vdW-DF run on CsClF₂ (space group R3̄m), S incorporated on the Cl sublattice (S_Cl), 1 in 8 (remark: doubtful: it includes the strain energy of another functional's geometry) finished: substitution energy = 0.83 eV